formula & space group & case & method & remark & result \\
\hline
cubic AlRu & #221 & - & r²SCAN & - & Bader charge of Ru (on the site beside 8 Al and 6 Ru) -2.05 e; Bader charge of Al (on the site beside 8 Ru and 6 Al) 2.05 e \\
B19 IrW & - & - & GGA-PBEsol & not checked against measurements & ballistic conductance per area (across the (001) plane) 0.809 ×10¹⁵ S/m²; ballistic conductance per area (across the (100) plane) 1.03 ×10¹⁵ S/m²; ballistic conductance per area (across the (010) plane) 1.02 ×10¹⁵ S/m²; ballistic conductance per area (across the (110) plane) 1.08 ×10¹⁵ S/m²; ballistic conductance per area (across the (101) plane) 0.978 ×10¹⁵ S/m²; ballistic conductance per area (across the (011) plane) 1.01 ×10¹⁵ S/m² \\
α-Al$_2$O$_3$ & #167 & nearest-neighbor C$_\text{Al}$–H$_\text{i}$ pair, charge 0, atom: Al with 6 O at 1.77 to 2.23 Å, 2.7 Å from the defect & PBEsol ΔSCF on r2SCAN geometries & such values missed their lab check, which had only other elements & core-level Al 2p binding-energy shift (relative to the perfect crystal) 0.00 eV \\
cubic Mo & #229 & bound vacancy–phosphorus pair, P next to 14 Mo, including the vacancy's formation, P taken from P2 gas & r2SCAN+rVV10 on rescaled r2SCAN geometries & not checked against measurements & solution energy (without zero-point energy) -1.11 eV; solution energy (with zero-point energy from r2SCAN) -1.10 eV \\
monoclinic ZnGaInO$_4$ & #10 & nearest-neighbor Li$_\text{Zn}$–H$_\text{i}$ pair, Ga and Zn ordered in rows, charge 0 & r²SCAN & such values missed their lab check & initial-state O 1s binding-energy shift from the perfect crystal (one atom 3.6 Å from the defect's centre) 0.35 eV; initial-state O 1s binding-energy shift from the perfect crystal (one atom 3.8 Å from the defect's centre) 0.31 eV; initial-state O 1s binding-energy shift from the perfect crystal (one atom 5.0 Å from the defect's centre) 0.20 eV \\
monoclinic HfO2 & P21/c & interstitial Hf, charge -1, spin 1/2, about C1 symmetry, nucleus: Hf with 7 O at 2.12 to 2.28 Å and 1 Hf at 2.65 Å, 2.65 Å from the atom with the most spin & DD-PBE0 on HSE06 geometries & hardly checked against measurements for such a metal; the orbital term is left out, and may be large; the isotropic part lacks core polarization & isotropic ¹⁷⁷Hf hyperfine coupling a 69.1 MHz; axial ¹⁷⁷Hf hyperfine coupling b (A∥ = a + 2b) 11.2 MHz \\
water attack in the aqueous phase that breaks the Si–Si bond of SiHF-Si on a (100)-type edge of a ten-atom silicon cage passivated with hydrogen & - & 3 further explicit waters, in pure water, associative path & ωB97M-V/SMD//B3LYP-D4 & this method missed its lab check & electronic energy of the reactant complex relative to the separated reactants -28.6 kJ/mol; electronic energy of the first transition state relative to the separated reactants (Si-O forms and 2 H transfers) 15.8 kJ/mol; electronic energy of the first intermediate relative to the separated reactants (adduct) 6.3 kJ/mol; electronic energy of the second transition state relative to the separated reactants (Si-Si breaks) 27.7 kJ/mol; electronic energy of the second intermediate relative to the separated reactants (with the bond broken and a new group on the center) 20.3 kJ/mol; electronic energy of the third transition state relative to the separated reactants (2 H transfers) 37.1 kJ/mol \\
α-quartz SiO$_2$ & #154 & C$_\text{O}$ center, charge -1, spin 1/2, about C1 symmetry, nucleus: Si with 3 O at 1.64 to 1.65 Å and 1 C at 1.74 Å, 1.74 Å from the atom with the most spin & PBEsol on HSE06 geometries & the isotropic part lacks core polarization & isotropic ²⁹Si hyperfine coupling a 43.9 MHz; axial ²⁹Si hyperfine coupling b (A∥ = a + 2b) -3.73 MHz \\
L12 Ir$_3$Ta & - & (111) top surface, current along [10-1], single crystal with fully diffuse surfaces & r2SCAN + a Boltzmann size-effect model & not checked against measurements; its bulk resistivity comes from a calculation that missed its lab check & square-wire resistivity at 295 K (5 nm wide) 35.9 μΩ cm; square-wire resistivity at 295 K (10 nm wide) 22.0 μΩ cm; square-wire resistivity at 295 K (20 nm wide) 14.9 μΩ cm \\
transition state in the aqueous cleavage of the Si-Si bond of SiH3-SiH3 (a cluster model of silicon) by HCl & - & 3 further explicit waters, etchant at 1 mol/L, its parts already together, direct path with no adduct; at this point: Si-Cl forms, Si-Si breaks and H transfer & ωB97M-V/SMD//B3LYP-D4 & - & Si-Si Wiberg bond order (bond to the leaving group) 0.26; intrinsic atomic orbital charge on the central Si 0.72 e; intrinsic atomic orbital charge on the leaving Si -0.13 e; Si-Cl Wiberg bond order (forming bond) 0.70 \\
dissociative (e,2e) ionization of gas-phase W(C$_6$H$_6$) to W⁺ and neutral C$_6$H$_6$ & - & - & PBE0-D3(BJ)//ωB97X-D3(BJ) & not checked against measurements; a ground state's spin is unsure & thermochemical threshold energy at 0 K 9.75 eV \\
free-standing ZrO$_2$ slab (parent phase: antipolar orthorhombic Pbca, orientation: (100), cation layers: 6) & - & indexed on a 10.1 × 5.3 × 5.1 Å cell, with 1 H2O taken up on each face per 27 Å² cell & r2SCAN+rVV10 & not checked against measurements & spacing between cation layers 1 and 2 (counted from the surface, mean of both faces) 2.318 Å; spacing between cation layers 2 and 3 (counted from the surface, mean of both faces) 2.711 Å; spacing between cation layers 3 and 4 (counted from the surface, mean of both faces) 2.321 Å \\
Hf$_{0.5}$Zr$_{0.5}$O$_2$ in the polar orthorhombic (Pca2₁) phase with anion-site N (3.12%) and compensating vacancies on 1.56% of the O sites & - & stress-free, one quasi-random Hf16Zr16O61N2 cell, uniform polarization reversal with oxygen crossing the cation planes, through Pbcm & LDA & not checked against measurements & switching barrier 161.3 meV per formula unit; energy of the reversed state relative to the start, with the dopants left in place 16.8 meV per formula unit; spontaneous polarization (half the charge switched along c) 67.1 μC/cm² \\
GaAs(001)-β2(2×4), clean & - & reaction GaCH3(g) → GaCH3* (adsorption of a growth species), 2.55 nm² cell & RPBE//r2SCAN+rVV10 & not checked against measurements; includes a rearrangement of the surface & adsorption energy (negative if bound) -1.49 eV \\
zinc blende BN & - & As$_\text{i}$ center, charge +3, no free-carrier scattering, 1e20 defects/cm³ & r2SCAN + T-matrix and Boltzmann transport & this method missed its lab check on dopants that give free carriers; the defect's scattering is probably a little low & mean phonon-defect scattering rate (3 THz) 2.5 ns⁻¹; mean phonon-defect scattering rate (4 THz) 9.6 ns⁻¹; mean phonon-defect scattering rate (6 THz) 110 ns⁻¹; mean phonon-defect scattering rate (8 THz) 700 ns⁻¹; mean phonon-defect scattering rate (12 THz) 390 ns⁻¹; mean phonon-defect scattering rate (16 THz) 200 ns⁻¹ \\
a free-standing (110) film of 10 cation layers cut from rock salt (Fm-3m) MgO & - & 2×2 cell, with 1 H2O taken up on each face per 50 Å² cell & r2SCAN on r2SCAN+rVV10 geometries & not checked against measurements & energy relative to the bulk rock salt (Fm-3m) phase and free H2O at 0 K 260.5 meV per cation \\
c-BP & - & Y$_\text{B}$ center, with the pure elements as reservoirs & rev-vdW-DF2 with HSE06 band edges & not converged with the cell's size; not checked against measurements & formation energy with Fermi level in mid gap 4.89 eV; most stable charge with Fermi level in mid gap 0.00 e \\
orthorhombic Au$_2$Sr & #74 & r2SCAN structure, axes a < b < c & HSE & - & ballistic conductance per area (across the (001) plane) 0.406 ×10¹⁵ S/m²; ballistic conductance per area (across the (100) plane) 0.428 ×10¹⁵ S/m²; ballistic conductance per area (across the (010) plane) 0.306 ×10¹⁵ S/m²; ballistic conductance per area (across the (110) plane) 0.424 ×10¹⁵ S/m²; ballistic conductance per area (across the (101) plane) 0.428 ×10¹⁵ S/m²; ballistic conductance per area (across the (011) plane) 0.366 ×10¹⁵ S/m² \\
ZrF$_2$Cl⁻ + F dissociation channel of isolated ZrF$_3$Cl⁻ & - & - & ωB97M-V//ωB97X-D3(BJ) & not checked against measurements & dissociation energy at 0 K 6.35 eV \\
otherwise H-covered Si(110) & - & band of the Si-H stretch of SiH bonded to Ge and two Si (one mode per cell) at the reacting site after the step SiH2Cl2(g) → SiHCl2* + H* (at two bonded surface atoms (bare Ge and bare Ge)), 1.3 nm² cell & rev-vdW-DF2 & the product may have lower forms & harmonic wavenumber 2084 cm-1 \\
cubic Rh & #225 & freestanding 3.04 nm (100) film, 16 atomic layers, 300 K, current along [001] & PBEsol + non-self-consistent spin-orbit coupling on rescaled r2SCAN geometries & not checked against measurements & ballistic conductance per width 71.4 G₀/nm; ballistic conductance per cross-sectional area 1.83 ×10¹⁵ S/m²; ratio to the bulk's ballistic conductance per area 0.780; ratio to the bulk's conductivity (at the same constant relaxation time) 0.597 \\
polar orthorhombic (Pca21) ZrO$_2$ with Mg on 6.25% of the cation sites and compensating vacancies on 3.12% of the O sites & - & (111) film at 0% biaxial strain, one quasi-random Zr30Mg2O62 cell, single domain, axis 1 the long one and 3 along the polarization as counted from fluorite & r²SCAN & not checked against measurements & elastic constant C11 315 GPa; elastic constant C22 375 GPa; elastic constant C33 382 GPa; elastic constant C23 130 GPa; elastic constant C13 93 GPa; elastic constant C12 133 GPa \\
amorphous In-Ga-Zn oxide (In:Ga:Zn = 5:1:3) & - & O atom (bonded to 2 In and 2 Zn; 3.13 Å from the defect) at interstitial H (charge -1; as a hydroxyl; nearest metals Zn at 2.4 Å, In at 2.6 Å, In at 2.7 Å, In at 2.7 Å and In at 2.8 Å) & LAK on r2SCAN geometries & such values missed their lab check; a learned potential made the glass; it may ionize in a larger cell; metals trap two of the electrons, and in HSE06 such forms are almost never as stable as charge +1 & quadrupole coupling C_Q of ¹⁷O -2.38 MHz \\
Nd-doped wurtzite GaN with Nd on 16.7% of cation sites & - & stress-free, one quasi-random Ga40Nd8N48 cell, lowest unconstrained path found for polarization reversal in 48 formula units & HSE06 on r2SCAN+rVV10 geometries & 4f levels left out & theoretical band gap (at the transition state) 2.60 eV \\